| Compound | Symmetry | Case | Theory | Remark | ΔEf [eV] |
|---|---|---|---|---|---|
| SnGeSb2Te5 | Cm | neutral V_Te defect (site 4 of 5), 36-atom cell, chemical potentials of the pure elements | r2SCAN | doubtful: it includes the strain energy of another functional's geometry | 1.51 |
| greenockite (cadmium sulfide) | - | neutral V_S defect, supercell of 36 atoms, under sulfur-rich conditions | PBE+D3(BJ) | doubtful: it includes the strain energy of another functional's geometry | 2.48 |
| ordered Hf0.5Ti0.5N | C2 | neutral V_Ti defect (site 1 of 3), 36-atom cell, chemical potentials of the pure elements | MACE-MPA-0 (machine-learned potential) | - | 2.56 |
| yttrium gallium aluminum nitride (YGa4AlN6) | Cm | neutral V_Ga defect (site 2 of 2), 36-atom cell, chemical potentials of the pure elements | PET-OMat-S (machine-learned potential) | - | 7.17 |
| BaSrHfTiO6 | F-43m | neutral Hf vacancy, 40-atom cell, from the pure elements | PBE | - | 15.10 |
| Ba2YTi3O8 | P4/mmm | neutral Ti vacancy (5-fold site), 28-atom cell, from the pure elements | SevenNet-0 (machine-learned potential) | - | 1.02 |
| Li6SbBi | R-3m | neutral Li vacancy (next to 1 Bi, 10 Li and 3 Sb), under -0.5% of biaxial strain in the (0001) plane ({111} on the underlying cubic axes), 32-atom cell, from the pure elements | PBEsol | - | 1.04 |
| A15 Ti3Au | - | neutral Ti_Au defect, supercell of 32 atoms, under titanium-rich conditions | MACE-MPA-0 (machine-learned potential) | - | 0.43 |
| hexagonal close-packed ruthenium | - | neutral B_i defect, 36-atom cell, chemical potentials of the pure elements | PBE | - | 1.10 |
| NaCl-type aluminum arsenide | - | neutral V_As defect, supercell of 54 atoms, under aluminum-rich conditions | LDA | doubtful: it includes the strain energy of another functional's geometry | 0.69 |
| GeSi2N4 | Pm | neutral V_Ge defect (site 2 of 2), 28-atom cell, chemical potentials of the pure elements | PBE | - | 8.70 |
| hafnium zirconium titanium nitride (HfZr2Ti3N6) | P1 | neutral V_Zr defect (site 2 of 2), 36-atom cell, chemical potentials of the pure elements | optB88-vdW | doubtful: it includes the strain energy of another functional's geometry | 2.65 |
| WMo2VSe8 | P-6m2 | neutral Se vacancy (site 2 of 4), 36-atom cell, from the pure elements | MACE-MPA-0 (machine-learned potential) | doubtful: it includes the strain energy of another functional's geometry | 1.26 |
| HfSnSe2Te2 | Pm | neutral Sn-on-Te antisite (next to 2 Hf and 1 Sn), 24-atom cell, from the pure elements | r²SCAN+D3(BJ) | - | 0.68 |
| Cu2Sb-type manganese aluminum germanide | - | neutral Al_Mn defect, 24-atom cell, chemical potentials of the pure elements | MACE-MPA-0 (machine-learned potential) | - | 0.76 |
| ordered Ge0.4Si0.6C | R3m | neutral V_C defect (site 2 of 5), 40-atom cell, chemical potentials of the pure elements | LDA | doubtful: it includes the strain energy of another functional's geometry | 2.70 |
| MgZn5O6 | Cm | neutral Zn interstitial, 24-atom cell, from the pure elements | BLYP | doubtful: it includes the strain energy of another functional's geometry | 4.35 |
| rock salt indium phosphide | Fm-3m | neutral V_In defect, supercell of 32 atoms, under indium-rich conditions | LDA | doubtful | 2.12 |
| CsLiSO4 | P63 | neutral S vacancy, 28-atom cell, from the pure elements | PBE | - | 13.50 |
| SbAlSe3 | P3m1 | neutral V_Se defect (next to 3 Sb), 35-atom cell, chemical potentials of the pure elements | PET-OMat-S+D3(BJ) (machine-learned potential) | - | 1.37 |
| In2AlGaP3As | Amm2 | neutral Al_In defect, 32-atom cell, chemical potentials of the pure elements | PBEsol | - | -0.67 |
| ordered Sc0.5Al0.5N | P4/mmm | neutral V_Sc defect, 32-atom cell, chemical potentials of the pure elements | PBEsol | - | 9.19 |
| PtNiCuAl3 intermetallic | P4mm | neutral Al_Ni defect, 24-atom cell, chemical potentials of the pure elements | PBEsol | - | 2.16 |
| Ga3PAsSb | P3m1 | neutral P-on-Ga antisite (next to 1 P and 3 Sb), 24-atom cell, from the pure elements | r2SCAN | doubtful: it includes the strain energy of another functional's geometry | 1.97 |
| Sn3SeTe2 | P-3m1 | neutral Te_i defect, 24-atom cell, chemical potentials of the pure elements | PBEsol | - | 2.73 |
| theta-alumina | - | neutral V_O defect (site 2 of 3), supercell of 30 atoms, under aluminum-rich conditions | PBE+D3 | doubtful: it includes the strain energy of another functional's geometry | 1.20 |
| Sc3GaC | Pm-3m | neutral Ga vacancy, 35-atom cell, from the pure elements | PET-OMat-S (machine-learned potential) | - | 3.09 |
| hafnium platinum silicide (HfPtSi) | Pnma | neutral H_i defect, 24-atom cell, chemical potentials of the pure elements | PET-OMat-S (machine-learned potential) | - | 0.27 |
| ordered Mg0.25Zn0.75O | Pmm2 | neutral V_Mg defect, 32-atom supercell at -1% equibiaxial strain parallel to (001), pure elements as reservoirs | PBEsol | - | 8.09 |
| W2Mo2S7Se | P3m1 | neutral S vacancy (site 2 of 7), 36-atom cell, from the pure elements | r²SCAN+D3(BJ) | - | 3.35 |
| chalcopyrite silver indium sulfide | - | neutral V_S defect, 32-atom cell, chemical potentials of the pure elements | PBEsol | - | 1.87 |
| lanthanum bismuth gallium oxide (LaBiGa2O6) | R3 | neutral V_Ga defect (site 2 of 2), 30-atom cell, chemical potentials of the pure elements | SevenNet-0+D3(BJ) (machine-learned potential) | - | 6.72 |